Simulation summary

| formula | symmetry | theory | result |
|---|---|---|---|
| Ba3Rh4Ge4 | No. 217 | DFT (r2SCAN) | Ba-5d N(E_F) per eV per Ba atom 0.36; Rh-4d N(E_F) per eV per Rh atom 0.49; Ge-4s N(E_F) per eV per Ge atom 0.049; Ge-4p N(E_F) per eV per Ge atom 0.39 |
| Tl2Cu2Zr3S8 | C2/m | DFT (r2SCAN) | effective electron mass in the b direction 0.35 m_0; electron effective mass m_e* at 15° from the (001) normal 2.5 m_0; conduction-band effective mass at 15° from the a axis 4.3 m_0 |
| K3SrCe2S6 | No. 12 | r²SCAN+rVV10 | K 3p PDOS per atom integrated over occupied states 6.0; occupied K 3p band center relative to the Fermi level -13.71 eV; Ce 5d PDOS per atom integrated over occupied states 2.0; Ce 4f PDOS per atom integrated over occupied states 1.1; occupied Ce 4f band center relative to the Fermi level -0.88 eV; S 3p PDOS per atom integrated over occupied states 4.9 |
| L12 ErPt3 | - | DFT (r2SCAN) | Er-5d N(E_F) per eV per Er atom 0.24; Pt-5d N(E_F) per eV per Pt atom 0.76 |
| xanthoconite (silver orthothioarsenite) | - | DFT (r2SCAN) | hole effective mass along the b axis 0.77 m_0; hole effective mass m_h* at 5° from [100] 1.0 m_0; hole effective mass at 5 degrees from the direction perpendicular to the ab plane 5.4 m_0 |
| FeSeS | No. 31 | DFT (r2SCAN) | Pugh's ratio B/G 1.19; longitudinal elastic wave velocity (v_l) 6.88 km s⁻¹; transverse elastic wave velocity v_t 4.33 km s⁻¹; Debye sound velocity v_D 4.76 km s⁻¹; Debye temperature T_D 576 K; κ_ph,min 1.4 W/(m K) |
| Ga2SnBr6 | R3 | DFT (r2SCAN) | non-SOC r2SCAN band gap 2.71 eV |
| Li3PuS4 | No. 13 | DFT (r2SCAN) | Pu 6d PDOS per atom integrated over occupied states 2.7; Pu 5f PDOS per atom integrated over occupied states 5.0; occupied Pu 5f band centre relative to the VBM -1.41 eV; S 3p PDOS per atom integrated over occupied states 4.7; occupied S 3p band centre relative to the VBM -1.77 eV |